Task: estimate the DFT-PBEsol result for hexagonal LaZnPb (space group P6_3mc, #186).
Answer: ρ 8.873 g cm⁻³, average nearest-neighbor distance 2.955 Å, lattice parameter along the a axis 4.762 Å, lattice constant c 7.842 Å and avg. NN distance at the Pb site (3 neighbors) 2.749 Å